DFT results

| Crystal | Symmetry | Functional | Spin splitting ΔEVB [meV] | Linear-in-k valence-band spin-splitting parameter [eV Å] | Energy separation of the spin-split conduction bands [meV] | Conduction band spin splitting parameter αc [eV Å] |
|---|---|---|---|---|---|---|
| LiCaI3 | P21/m | r²SCAN + SOC | 0.00 | 0.00 | 0.00 | 0.00 |